Calculated properties

Calculations on Re on Al's site in wurtzite AlN [P63mc] (charge -1, spin 5/2, about C3v symmetry, nucleus: N with 3 Al at 1.84 to 1.85 Å and 1 Re at 2.15 Å, 2.15 Å from the atom with the most spin, mean of 3 alike) with r2SCAN on HSE06 geometries yield a ¹⁴N nuclear quadrupole coupling constant of 0.70 MHz and a N↑ − N↓ in the atom's Voronoi cell of 0.220 electrons.